Simulation summary

According to r2SCAN+rVV10, cubic NiAl (111) on cubic Bi₄Ge₃O₁₂ (110) has a shortest interatomic distance across the interface of 1.74 Å and a dipole-induced potential shift at the interface of 0.17 eV.

At the r2SCAN+rVV10 level, cubic Pd (111) on rhombohedral KNdS₂ (0001) shows a shortest interatomic distance across the interface of 3.21 Å and a dipole-induced potential shift at the interface of 2.86 eV.